Computed values

amorphous Ga-Zn oxide (Ga:Zn = 2:1), Ga atom (neighbours O at 1.90, 1.92, 1.93, 1.97 and 2.00 Å; nearest metal Zn at 2.96 Å; 3.78 Å from the defect) at an O vacancy (charge +2; the missing O was bonded to 2 Ga and 1 Zn; nearest metals Zn at 1.7 Å, Ga at 2.2 Å, Ga at 2.6 Å, Ga at 3.1 Å and Zn at 3.1 Å); r2SCAN ΔSCF (remark: not checked against measurements; a learned potential made the glass; includes a lasting rearrangement of the glass; without the cell's charged background, about 0.2 eV higher per unit of positive charge); core-level Ga 2p binding-energy shift (relative to its element's mean in the defect-free film) -0.18 eV